pristine RuAl (110) facet, surface Ru atom (bonded to 6 Al and 4 Ru, and to O of the adsorbate; level with the adsorbate-free surface's top heavy atom; one of 2 alike) beside intact adsorbed OH, surface coverage 1.00 nm⁻²; r2SCAN+rVV10; smallest bonded Ru–Al distance: 2.50 Å; d_max(Ru–Al): 2.79 Å; shortest Ru–Ru bond length: 2.89 Å; upper end of the Ru–Ru bond-length range: 3.01 Å; Ru–O bond length to the adsorbate: 2.23 Å